Computed values

| crystal | symmetry | case | theory | remark | volume [Å3/atom] |
|---|---|---|---|---|---|
| NiPt3Si8 | Pm-3m | - | r2SCAN meta-GGA | - | 15.3 |
| W4NiGaC2 | P-6m2 | - | r2SCAN meta-GGA | - | 12.9 |
| Ti3TaIn2C2 | P3m1 | - | PET-MAD-S 1.6 (machine-learned potential) | - | 15.1 |
| Nb3VCN2 | Immm | - | r2SCAN+rVV10 | - | 11.5 |
| HfTiNS | P63mc | - | HSE06 hybrid DFT | - | 13.2 |
| Ni2GeO4 | Fd-3m | at 8 GPa | MS-B86bl | - | 9.8 |
| Ga2AlBP4 | R3m | - | GFN1-xTB (tight binding) | - | 19.6 |
| TeS | P1 | biaxially strained by -2% in the (001) plane | PET-OMat-S+D3(BJ) (machine-learned potential) | - | 25.8 |
| La2Mn2O3S2 | I4/mmm | - | r2SCAN+rVV10 | not the ground state | 16.8 |
| AgCu2Al2 | P3m1 | - | DFT-LDA | - | 14.5 |
| Na2MoOF5 | I4mm | - | PET-OMat-S (machine-learned potential) | - | 19.5 |
| Au3Cu2Sn | R32 | - | PET-OMat-S (machine-learned potential) | - | 18.8 |